r2SCAN meta-GGA predicts that the (112̄0) Al₃NiHf₂ surface (R3̄m, No. 166) has a surface energy of 2.06 J/m2. r2SCAN meta-GGA gives the (051) Pd₄Te surface (Fdd2, No. 43) a surface energy of 1.09 J/m2. r2SCAN+rVV10 predicts that the (111) Y₂CaSe₂S₂ surface (P2/m, No. 10) has a surface energy of 0.58 J/m2. r2SCAN meta-GGA gives the (10-10) surface of Zr2Fe3Al (P63/mmc) a surface energy of 2.26 J/m2. r2SCAN meta-GGA gives the (001) GaTi₄N₂ surface (Cmcm, No. 63) a surface energy of 2.21 J/m2. r2SCAN+rVV10 gives the (123̄2) KBO₂ surface (R3̄c, No. 167) a surface energy of 0.53 J/m2. r2SCAN meta-GGA predicts that the (101) Sc₃Se₃S surface (Cm, No. 8) has a surface energy of 0.57 J/m2. r2SCAN meta-GGA predicts that the (113) Pd₁₅ZrMg₄ surface (P4/mmm, No. 123) has a surface energy of 1.56 J/m2. r2SCAN meta-GGA gives the (110) HfCd₂O₄ surface (C2/m, No. 12) (remark: perhaps lowered by a distortion) a surface energy of 0.71 J/m2. r2SCAN meta-GGA gives the (211) pyrochlore Hf₂La₂O₇ surface a surface energy of 1.85 J/m2. r2SCAN+rVV10 gives the (010) P₄O₇S surface (P1̄, No. 2) a surface energy of 0.15 J/m2. r2SCAN+rVV10 predicts that the (100) Ag₂Tl₂GeTe₄ surface (P2/c, No. 13) has a surface energy of 0.10 J/m2. r2SCAN meta-GGA predicts that the (013) AlGaZnO₄ surface (Imma, No. 74) (remark: may be polar) has a surface energy of 1.73 J/m2. r2SCAN+rVV10 gives the (114) Bi₃PbIn₄ surface (I4/mcm, No. 140) a surface energy of 0.49 J/m2. r2SCAN meta-GGA gives the (100) CdMgGe₂P₄ surface (I4̄, No. 82) a surface energy of 0.88 J/m2. r2SCAN meta-GGA predicts that the (310) Hf₄N surface (Pm3̄m, No. 221) has a surface energy of 2.21 J/m2.